First-principles data

Q: What does PBEsol give for Sr₂Cu₆P₅ (strontium copper phosphide) (No. 139)?
A: The formation energy is -0.51 eV per atom.

Task: estimate the r2SCAN result for intermetallic Mn₈Co (No. 139).
Answer: formation energy -0.07 eV per atom